DFT results

According to DFT (PBE), the (110) surface plane of Ta (No. 229) (film 11.7 angstroms in thickness) has a mean distance to the nearest neighbour of 2.806 Å, a distance between the film's outermost nuclei of 9.169 Å and a shortest distance between two atoms of 2.789 Å. At the DFT (PBE) level, the (10-11) surface of Au4Cu (R-3m) (10.1 Å film) shows a mean distance to the nearest neighbour of 2.730 Å, a distance between the film's outermost nuclei of 9.238 Å and a shortest distance between two atoms of 2.609 Å. According to DFT (PBEsol), the (001) surface plane of tetragonal WSi2 (No. 139) (film 3.9 angstroms in thickness) has a mean distance to the nearest neighbour of 2.515 Å, a distance between the film's outermost nuclei of 2.481 Å and a shortest distance between two atoms of 2.481 Å. At the DFT (PBEsol) level, the (110) surface of Cs2NaFeF6 (Fm-3m) (6.1 Å film) shows a mean distance to the nearest neighbour of 2.165 Å, a distance between the film's outermost nuclei of 5.482 Å and a shortest distance between two atoms of 1.884 Å. According to DFT (PBE), the (11-20) surface of PdNiBiSb (P3m1) (6.2 Å film) has a mean distance to the nearest neighbour of 2.608 Å, a distance between the film's outermost nuclei of 4.303 Å and a shortest distance between two atoms of 2.509 Å. At the PBE+D3(BJ) level, a sheet of HfZrSn2S8 (Pm) (2 layers) shows a mean distance to the nearest neighbour of 2.542 Å, a height between the outermost atoms of 8.910 Å and a mean spacing of the layers of 5.830 Å. According to DFT (PBEsol), the (111) surface plane of L12 TiPd3 (film 8.9 angstroms in thickness) has a mean distance to the nearest neighbour of 2.586 Å, a distance between the film's outermost nuclei of 6.724 Å and a shortest distance between two atoms of 2.580 Å. According to DFT (PBE), the (001) surface plane of NiCu4 (No. 12) (film 10.9 angstroms in thickness) has a mean distance to the nearest neighbour of 2.493 Å, a distance between the film's outermost nuclei of 9.553 Å and a shortest distance between two atoms of 2.457 Å. According to DFT (PBE), a 2D sheet of Pb3BrCl5 has a mean distance to the nearest neighbour of 2.951 Å, a height between the outermost atoms of 3.210 Å, a lattice constant a of 7.606 Å, a mean distance from Br to its 3 nearest neighbours of 3.076 Å and a mean distance from Cl to its 3 nearest neighbours of 2.938 Å. At the DFT (PBEsol) level, the (10-10) surface plane of hexagonal close-packed Os (film 11.8 angstroms in thickness) shows a mean distance to the nearest neighbour of 2.645 Å, a distance between the film's outermost nuclei of 10.01 Å and a shortest distance between two atoms of 2.624 Å. At the DFT (PBE) level, the (10-10) surface plane of 3R-LaCuO2 (film 7.8 angstroms in thickness) shows a mean distance to the nearest neighbour of 1.909 Å, a distance between the film's outermost nuclei of 6.574 Å and a shortest distance between two atoms of 1.741 Å. According to DFT (PBE), a (110) slab of YPbPS (about 12 Å thick, orientation given in the ordered crystal's axes, with bismuth in place of the outermost yttrium) has a mean distance to the nearest neighbour of 2.788 Å, a height between the outermost atoms of 8.947 Å and a distance from a replaced site to the nearest atom of the rest of the film of 2.699 Å. At the DFT (PBEsol) level, the (100) surface plane of Cs2SnBrCl5 (No. 107) (film 7.4 angstroms in thickness) shows a mean distance to the nearest neighbour of 2.704 Å, a distance between the film's outermost nuclei of 6.990 Å and a shortest distance between two atoms of 2.425 Å. According to DFT (LDA), the (100) surface plane of Pt2GeSi (No. 31) (film 5.4 angstroms in thickness) has a mean distance to the nearest neighbour of 2.389 Å, a distance between the film's outermost nuclei of 3.810 Å and a shortest distance between two atoms of 2.347 Å. According to DFT (PBEsol), the (101) surface plane of CuO (No. 131) (film 7.6 angstroms in thickness) has a mean distance to the nearest neighbour of 1.856 Å, a distance between the film's outermost nuclei of 6.055 Å and a shortest distance between two atoms of 1.819 Å. According to DFT (PBEsol), the (100) surface plane of RuCuAg (No. 107) (film 6.6 angstroms in thickness) has a mean distance to the nearest neighbour of 2.475 Å, a distance between the film's outermost nuclei of 5.848 Å and a shortest distance between two atoms of 2.241 Å. According to DFT (PBEsol), the (100) surface plane of BaSrRuO4 (No. 107) (film 9.7 angstroms in thickness) has a mean distance to the nearest neighbour of 2.150 Å, a distance between the film's outermost nuclei of 8.062 Å and a shortest distance between two atoms of 1.887 Å. According to DFT (PBEsol), the (001) surface plane of OsSbS (No. 14) (film 5.8 angstroms in thickness) has a mean distance to the nearest neighbour of 2.363 Å, a distance between the film's outermost nuclei of 3.946 Å and a shortest distance between two atoms of 2.258 Å. At the DFT (PBE) level, the (10-10) surface of W2AlN (P63/mmc) (7.4 Å film) shows a mean distance to the nearest neighbour of 2.249 Å, a distance between the film's outermost nuclei of 6.417 Å and a shortest distance between two atoms of 2.068 Å. According to DFT (LDA), the (100) surface of Zr6CN5 (C2/m) (4.8 Å film) has a mean distance to the nearest neighbour of 2.209 Å, a distance between the film's outermost nuclei of 3.064 Å and a shortest distance between two atoms of 2.185 Å. At the DFT (r2SCAN) level, the (11-20) surface plane of ScCu2N2I (No. 187) (film 9.7 angstroms in thickness) shows a mean distance to the nearest neighbour of 2.105 Å, a distance between the film's outermost nuclei of 9.748 Å and a shortest distance between two atoms of 1.913 Å. At the DFT (PBEsol) level, the (100) surface plane of NiZnGa4 (No. 12) (film 13.3 angstroms in thickness) shows a mean distance to the nearest neighbour of 2.412 Å, a distance between the film's outermost nuclei of 11.52 Å and a shortest distance between two atoms of 2.328 Å. According to DFT (PBE), the (010) surface plane of Cu2GaAlO4 (No. 12) (film 7.4 angstroms in thickness) has a mean distance to the nearest neighbour of 1.865 Å, a distance between the film's outermost nuclei of 6.075 Å and a shortest distance between two atoms of 1.777 Å. According to DFT (PBEsol), the (11-20) surface plane of CoNiSbI (No. 156) (film 7.8 angstroms in thickness) has a mean distance to the nearest neighbour of 2.477 Å, a distance between the film's outermost nuclei of 6.286 Å and a shortest distance between two atoms of 2.415 Å. According to rev-vdW-DF2, a 2D sheet of GeSb2Se4 (No. 160) (2-layer) has a mean distance to the nearest neighbour of 2.788 Å, a height between the outermost atoms of 23.55 Å and a mean spacing of the layers of 13.09 Å. At the r²SCAN+D3(BJ) level, a 2D sheet of 1T-TiTe2 (3-layer) shows a mean distance to the nearest neighbour of 2.764 Å, a height between the outermost atoms of 16.75 Å and a mean spacing of the layers of 6.658 Å. According to PBE+D3(BJ), a sheet of TiSn2S4Se2 (C2/m) (2 layers) has a mean distance to the nearest neighbour of 2.530 Å, a height between the outermost atoms of 9.001 Å and a mean spacing of the layers of 5.885 Å. At the DFT (PBE) level, the (100) surface plane of C16 Al2Cu (film 12.1 angstroms in thickness) shows a mean distance to the nearest neighbour of 2.523 Å, a distance between the film's outermost nuclei of 10.65 Å and a shortest distance between two atoms of 2.443 Å. According to DFT (PBEsol), the (010) surface plane of FeCoNi (No. 44) (film 7.0 angstroms in thickness) has a mean distance to the nearest neighbour of 2.427 Å, a distance between the film's outermost nuclei of 5.217 Å and a shortest distance between two atoms of 2.412 Å. According to DFT (r2SCAN), the (100) surface plane of WTiO4 (No. 31) (film 8.5 angstroms in thickness) has a mean distance to the nearest neighbour of 1.884 Å, a distance between the film's outermost nuclei of 7.523 Å and a shortest distance between two atoms of 1.795 Å. According to DFT (PBE), the (010) surface plane of Zr2Ti2VN5 (No. 71) (film 8.8 angstroms in thickness) (remark: not the ground state) has a mean distance to the nearest neighbour of 2.112 Å, a distance between the film's outermost nuclei of 7.005 Å and a shortest distance between two atoms of 2.021 Å. At the DFT (PBE) level, the (110) surface plane of galena (PbS) (No. 225) (film 8.5 angstroms in thickness) shows a mean distance to the nearest neighbour of 2.756 Å, a distance between the film's outermost nuclei of 6.443 Å and a shortest distance between two atoms of 2.752 Å.